Computed values

Task: estimate the RPBE//r2SCAN+rVV10 result for the reaction Ga* + F* + HBr(g) → GaBr* + HF(g) at a top Ga atom (originally bonded to 3 N and 3 F) on GaN(0001) with three F for every four top Ga atoms (surface area of 1.40 nm² per cell) (remark: not checked against measurements; the polar slab has an unscreened field).
Answer: ΔE_uptake of the ligand -0.50 eV

Q: What does rev-vdW-DF2 give for the Ti adatom on single-layer 1T-PtSe2 (surface reaction allowed) (remark: the same calculation in r2SCAN+rVV10 missed its lab check; an atom lies within the surface; it reacts with the surface, and a lower structure may well be missing)?
A: The single-atom adsorption strength relative to the gas-phase atom (higher = more strongly bound) is 6.01 eV.

Task: estimate the DD-PBE0 on HSE06 geometries result for vanadium (V, which isn't a vacancy) on Si's site next to interstitial H in 4H-SiC (P63mc) (4H polytype, charge -2, spin 1, on the quasi-cubic site of Si, about Cs symmetry, nucleus: Si with 4 C at 1.84 to 1.96 Å and 1 H at 1.86 Å, 2.97 Å from the atom with the most spin) (remark: the isotropic part lacks core polarization).
Answer: ²⁹Si a_iso -15.0 MHz and anisotropic ²⁹Si hyperfine constant b (A∥ = a + 2b) -0.67 MHz

Q: What does DFT (r2SCAN) give for Ag at the Σ3 (112)[1-10] symmetric tilt grain boundary in fcc Ir (substituting for Ir 1.4 Å from the boundary plane, one solute atom per 0.72 nm²) (remark: this method missed its lab check)?
A: The E_seg vs. substitutional solute in bulk Ir (E_seg < 0: segregation favored) is 0.01 eV.

Q: What does harmonic transition-state theory on r2SCAN+rVV10//rev-vdW-DF2 give for the elementary step HCOOH* → CHOH* + O* on CO-covered Rh(211) with 9.4 preadsorbed CO per nm² (in-plane cell area 1.07 nm²) (remark: the same calculation in rev-vdW-DF2 missed its lab check on clean surfaces' barriers; the barrier may be too high, as the path starts above the reactants' lowest state; the slab's lower magnetic state isn't used)?
A: The base-10 logarithm of the forward reaction rate constant in s⁻¹ at 200 °C is -8.6, the base-10 logarithm of the forward reaction rate constant in s⁻¹ at 300 °C is -5.0, the base-10 logarithm of the forward reaction rate constant in s⁻¹ at 400 °C is -2.5, the log10 of the reverse rate constant in s⁻¹ at 300 °C, per site at unit coverages is 4.3 and the log10 of the probability of reaction per impinging gas molecule at 300 °C, provided the layer does not block it is -13.2.

Q: What does r2SCAN+rVV10 give for a shorted capacitor of tetragonal (P4mm) BaTiO3 (001) between VN(001) electrodes (16 cation planes thick, ending in TiO2 below and BaO above, rock-salt VN strained to fit the film, abrupt single-domain model) (remark: not checked against measurements; carriers spilled into the film in r2SCAN+rVV10, so barriers and fields reflect a pinned band edge, not the interface)?
A: The change in mean electron barrier of both interfaces on polarization reversal (Pup − P_down) is 0.14 eV and the top-electrode bias that makes the up and down polarization states degenerate, to first order is 0.03 V.

Task: estimate the LAK on r2SCAN geometries result for a Zn atom (neighbours O at 1.86, 1.97 and 2.12 Å; H at 1.78 Å; nearest metal In at 3.02 Å; 1.78 Å from the defect) at an O vacancy holding one H (charge 0; as H on metal; the missing O was bonded to 1 In, 1 Ga and 2 Zn; nearest metals Ga at 2.0 Å, Zn at 2.2 Å, In at 2.3 Å, Zn at 2.4 Å and In at 3.5 Å) in amorphous InGaZnO4 (remark: a learned potential made the glass; it may ionize in a larger cell; this form is never the stable one in HSE06).
Answer: integrated s spin density within the atom's PAW sphere 0.003 electrons, p-electron spin moment of the atom within its PAW sphere 0.006 electrons and net spin of d character in the atom's projector augmented-wave sphere 0.003 electrons

Q: What does RPBE on rescaled r2SCAN geometries give for the Cu_Mo-B_i pair in Mo (Im-3m) (108-site cell, d_pair = 2.05 Å, 2 host neighbors in common, CN(B–Mo) = 4) (remark: not checked against measurements; the interaction reaches far, so further shells and periodic images may matter)?
A: The E_bind (> 0 attractive, < 0 repulsive) is -0.051 eV.

Q: What does HSE06-D3(BJ) on r2SCAN+rVV10 geometries give for a bilayer of GaSe-type GaInS2 (S-Ga-In-S from the bottom) on GaSe in AbbA AccA stacking (stacking sequence read from the bottom up, capital letters denote anions, lattice-matched by strain) (remark: not checked against measurements; sensitive to the layer spacing, which this method didn't relax)?
A: The energy relative to AbbA BaaB stacking is 101.49 meV per unit cell.

Q: What does DFT (r2SCAN) give for an O atom (bonded to 4 Zn; 2.96 Å from the defect) at an O vacancy holding one H (charge -1; as H on metal; the missing O was bonded to 2 Ga and 2 Zn; nearest metals Zn at 1.8 Å, Zn at 2.2 Å, Ga at 2.7 Å, Ga at 3.1 Å and Ga at 3.4 Å) in a-InGaZnO (In:Ga:Zn = 1:3:6) (remark: not checked against measurements; a learned potential made the glass; it may ionize in a larger cell; metals trap two of the electrons, and in HSE06 such forms are almost never as stable as charge +1; without the cell's charged background, about 0.2 eV higher per unit of positive charge; with the core hole its sign may differ)?
A: The initial-state O 1s binding energy relative to the average for oxygen in the defect-free film is -0.09 eV and the initial-state O 1s core-level binding energy shift relative to the same atom in the defect-free structure is -0.15 eV.

Task: estimate the r2SCAN with a full core hole result for an O atom (neighbours Ga at 1.80 Å (which has 3 O), Ga at 1.95 Å (5 O), Zn at 1.95 Å (4 O); 2.7 Å from the defect) at an O vacancy (charge +2; the missing O was bonded to 1 In, 1 Ga and 1 Zn; nearest metals Ga at 2.4 Å, Zn at 2.6 Å, In at 2.6 Å, Ga at 2.8 Å and Ga at 2.9 Å) in a-InGaZnO (In:Ga:Zn = 1:4:1) (spectral broadening 1 eV, measured ZnO peak used as the energy calibration standard) (remark: such values missed their lab check; a learned potential made the glass).
Answer: O K-edge absorption onset at a cross section of 0.25 Mb 531.34 eV, centre of gravity of the oxygen K-edge X-ray absorption spectrum over 528–548 eV 538.71 eV, position of the 1st of 4 absorption peaks at the O K edge 531.8 eV, O K-edge NEXAFS peak energy (2nd peak out of 4) 533.4 eV, O K-edge photoabsorption peak location (no. 3 of 4) 535.2 eV and energy of the 4th of 4 peaks in the oxygen K-edge X-ray absorption spectrum 539.3 eV

Task: estimate the DFT (r2SCAN) result for an O atom (bonded to 2 Ga and 1 Zn; 3.45 Å from the defect) at an O vacancy (charge 0; the missing O was bonded to 2 In, 1 Ga and 1 Zn; nearest metals In at 1.7 Å, Zn at 1.9 Å, Ga at 2.1 Å, In at 2.7 Å and Zn at 3.7 Å) in a-InGaZnO (In:Ga:Zn = 2:1:3) (remark: not checked against measurements; a learned potential made the glass; with the core hole its sign may differ).
Answer: initial-state O 1s binding energy relative to the average for oxygen in the defect-free film -0.23 eV and initial-state O 1s core-level binding energy shift relative to the same atom in the defect-free structure 0.02 eV

Q: What does RPBE ΔSCF on r2SCAN+rVV10 geometries give for a surface Ru atom (bonded to O and 9 Ru, and to O of the adsorbate; 1.1 Å below the adsorbate-free surface's top heavy atom) beside intact adsorbed (3-aminopropyl)triethoxysilane on Ru(0001)-p(2×2)-O (θ = 1/4, hcp sites) (coverage = 0.57/nm2) (remark: its lab check passed, but had no case like this)?
A: The BE(Ru 3d5/2) relative to the Fermi edge with single-line experimental calibration is 280.12 eV and the ΔEB(Ru 3d5/2) relative to the substrate line is 0.12 eV.

Task: estimate the PBEsol ΔSCF on r2SCAN+rVV10 geometries result for an F atom (in F4W; bonded to W, and to Zr of the surface; F-W 1.99 Å, F-surface Zr 2.26 Å) of the adsorbed product of the step WF5* → WF4* + F* (earlier: WF6 dissociates at its bond to F) on bare monoclinic ZrO2(-111) (coverage 0.75 per nm²) (remark: not checked against measurements; the product may have lower forms).
Answer: EB(F 1s) − EB(F 1s, F bonded to W in WF6 gas) -2.63 eV

Q: What does r2SCAN+rVV10 give for a single Mn atom adsorbed at the B step edge (triangular microfacet) of Mg(0001) (remark: this method missed its lab check on metal adatoms)?
A: The step-foot adsorption energy, E_ads = E(slab+atom) − E(slab) − E(atom) is -2.258 eV.

Task: estimate the transition-state theory on HSE06-D3(BJ)//r2SCAN+rVV10 result for the etch step *InF + HF(g) → *InF-F + H (on 1 P), where F is shared with In (HF splitting its H-F bond; once the site has reacted with 1 HF) on bare InP(110) (1.47 nm² cell) (remark: not checked against measurements; a barrierless path may exist; a higher saddle may lie on the way; a lower path may exist).
Answer: log10 k (k in s⁻¹) at 25 °C, starting from the adsorbed state 1.5, log10 k (k in s⁻¹) at 250 °C, starting from the adsorbed state 6.7 and log10 k (k in s⁻¹) at 600 °C, starting from the adsorbed state 9.5